Simulation summary

At the HSE06 ΔSCF on r2SCAN+rVV10 geometries level, an N atom (in a molecule with no bond to the surface; bonded to H, N and C; accepting an H bond from O, donating an H bond to O) of intact adsorbed MeNHNH2 on (101)-oriented α-cristobalite SiO₂ with a single-silanol surface concentration of 4.9 × 10¹⁴ cm⁻² (coverage 0.61 per nm²) (remark: its lab check passed, but had no case like this) shows a core-level N 1s binding energy (from the vacuum level of the adsorbate-free surface, calibrated to one measured line) of 406.33 eV.
According to DD-PBE0 on HSE06 geometries, Li on Ga's site next to Si on Ga's site in wurtzite GaN (P63mc) (charge 0, spin 1/2, about Cs symmetry, nucleus: Ga with 4 N at 1.93 to 1.96 Å, 1.94 Å from the atom with the most spin, mean of 2 alike) has a quadrupole coupling eQVzz/h of ⁶⁹Ga of 15.0 MHz and a net spin on the atom (in its Voronoi cell) of -0.006 electrons.